DFT results

Q: What does r²SCAN give for a neutral Cu vacancy in Y2CuGeBi (P63/mmc) (30-atom cell, from the pure elements)?
A: The E_f is 0.77 eV.

Task: estimate the PET-OMat-S (machine-learned potential) result for a neutral Ag-on-Mn antisite in AgMnInTe3 (P1) (36-atom cell, from the pure elements).
Answer: E_f 0.05 eV

Task: estimate the HSE06 result for a neutral Cd-on-Pb antisite (site 3 of 4) in Pb4Cd3S7 (Cm) (42-atom cell, from the pure elements) (remark: doubtful: it includes the strain energy of another functional's geometry).
Answer: E_f -0.10 eV

Q: What does rVV10 give for a neutral bismuth vacancy (VBi) (next to 3 Se and 3 Te) in trigonal Bi2Sb4Se3Te6 (P3m1, no. 156) (relative to the pure elements, supercell of 45 atoms)?
A: The E_f is 2.33 eV.

Task: estimate the rVV10 result for a neutral Se-on-Ga antisite (site 3 of 4) in In4Ga4SeTe7 (Pm) (32-atom cell, from the pure elements).
Answer: E_f 1.48 eV

Q: What does SevenNet-l3i5 (machine-learned potential) give for a neutral oxygen interstitial defect (O_i) in monoclinic TaCu2KSe4 (Pm, no. 6) (relative to the pure elements, supercell of 32 atoms)?
A: The E_f is -1.42 eV.

Q: What does PBEsol give for the neutral tellurium self-interstitial (Te_i) in orthorhombic ordered Cd0.5Zn0.5Se0.5Te0.5 (I212121, no. 24) (relative to the pure elements, supercell of 32 atoms)?
A: The E_f is 1.89 eV.

Q: What does r²SCAN give for a neutral aluminum vacancy (VAl) (site 1 of 2) in tetragonal ordered Ga0.25Al0.75N (P-4m2, no. 115) (relative to the pure elements, supercell of 32 atoms)?
A: The E_f is 9.62 eV.

Task: estimate the HSE06 result for a neutral aluminum vacancy (VAl) in tetragonal AlMg4Ca5 (P4/mmm, no. 123) (relative to the pure elements, supercell of 40 atoms) (remark: doubtful: it includes the strain energy of another functional's geometry).
Answer: E_f 0.62 eV

Q: What does r2SCAN+rVV10 give for a neutral Fe vacancy in NbFe4Pd (F-43m) (24-atom cell, from the pure elements)?
A: The E_f is 1.70 eV.

Q: What does r²SCAN give for a neutral tin antisite on the titanium site (Sn_Ti) in tetragonal SnV2Ti (P42/mmc, no. 131) (relative to the pure elements, supercell of 32 atoms)?
A: The E_f is 1.12 eV.

Q: What does HSE06 give for a neutral aluminum vacancy (VAl) (next to 3 P and 1 Sb) in monoclinic Al3In3P5Sb (Cm, no. 8) (relative to the pure elements, supercell of 36 atoms) (remark: doubtful: it includes the strain energy of another functional's geometry)?
A: The E_f is 3.78 eV.

Task: estimate the r2SCAN+rVV10+SOC result for a neutral Ga vacancy (site 7 of 8) in Ga4N3As (Pm) (32-atom cell, from the pure elements) (remark: doubtful: it includes the strain energy of another functional's geometry).
Answer: E_f 1.90 eV

Task: estimate the optB88-vdW result for a neutral Pd vacancy in Ti4Fe3Pd (P4/mmm) (32-atom cell, from the pure elements) (remark: doubtful: it includes the strain energy of another functional's geometry).
Answer: E_f 1.53 eV

Q: What does HSE06 give for a neutral H interstitial in SnGe6Si9 (Pm) (32-atom cell, from the pure elements) (remark: doubtful: it includes the strain energy of another functional's geometry)?
A: The E_f is 1.76 eV.

Task: estimate the r2SCAN+D3(BJ) result for a neutral indium antisite on the phosphorus site (InP) (site 1 of 4) in monoclinic ordered In0.25Al0.75P (Pm, no. 6) (relative to the pure elements, supercell of 32 atoms).
Answer: E_f 4.07 eV